Computed values

Crystal; Space group; System; Functional; Remark; Result
MoGeC2; P3m1, No. 156; (11-20) surface, 6.4 Å thick; DFT (r2SCAN); -; ionization potential 4.67 eV
ilmenite lithium niobate; -; -; DFT (r2SCAN); doubtful; electron effective mass 2.61 m_e
ordered Hf0.5Zr0.5O2; Cmmm, No. 65; (1 0 0) surface, 6.8 Å thick; DFT (PBE); -; ionization potential 7.39 eV
ordered TiSi0.5Ge0.5; C2/m, No. 12; -; PW91; doubtful: it includes the strain energy of another functional's geometry; formation energy -0.47 eV/atom